Simulation summary

Calculations on the reaction Al(acac)I* → Al(acac)* + I* on Al-terminated NiAl(100) (acac: acetylacetonate) with RPBE//rev-vdW-DF2 (remark: this method puts whole depositions too far uphill) yield a reaction energy for separately adsorbed reactants and products of 0.25 eV. With r²SCAN+rVV10//rev-vdW-DF2, we obtain for the reaction Hf(N(CH3)2)3(NH3)* → Hf(N(CH3)2)3(NH2)* + H* on Hf/N-terminated HfN(100) (remark: this method puts whole depositions too far uphill) a reaction energy for separately adsorbed reactants and products of -2.15 eV. With optB88-vdW//rev-vdW-DF2, we obtain for the reaction HfCpCl3* + H* → HfCl3* + CpH* on Si-terminated HfSi(210) (axes b < c < a) (remark: this method puts whole depositions too far uphill) a reaction energy for separately adsorbed reactants and products of 0.65 eV. Calculations on the reaction Cu(Me-amd)* → Cu* + Me-amd* on Al/Cu-terminated θ-CuAl2(101) (Me-amd: N,N'-dimethylacetamidinate) with r²SCAN+rVV10//rev-vdW-DF2 (remark: this method puts whole depositions too far uphill) yield a reaction energy for separately adsorbed reactants and products of 0.29 eV. With optB88-vdW//rev-vdW-DF2, we obtain for the reaction SiCH3* → CH3* + Si* on Si-terminated Mo5Si3(110) (remark: not checked against measurements) a reaction energy for separately adsorbed reactants and products of 0.63 eV. With r²SCAN+rVV10//rev-vdW-DF2, we obtain for the CH3C(O)CHC(CH2)O* + O* → CH2C(O)CHC(CH2)O* + OH* step on the (100) surface of Rh (remark: not checked against measurements) a reaction energy for separately adsorbed reactants and products of -0.54 eV. With r²SCAN+rVV10, we obtain for the reaction O-H* + WF6 → O-WF5* + HF (first ligand exchange) on β-Si3N4(0001) slab with 6.0 OH and 6.0 NH surface sites per nm² (1.50 nm² cell) (remark: not checked against measurements) an energy of reaction ΔE_r (reactants and products both separated) of -0.08 eV, a net energy change from isolated reactants to isolated products at the most favorable site examined of -0.14 eV, a pre-desorption reaction energy E_rxn (vs. separated reactants) of -0.36 eV and a gaseous product desorption energy of 0.28 eV. Calculations on the reaction GeH3C4H9(g) → GeH2C4H9* + H* (dissociative adsorption) at neighbouring atoms of two dimers in one row (bare Si and bare Si) on Si (001) 2x1 (clean surface) (2.36 nm² cell) with RPBE//r²SCAN+rVV10 (remark: not checked against measurements; a state with two lone dangling bonds may have a lower, spin-polarized form) yield a reaction energy ΔE (separated reactants → product) of -1.31 eV.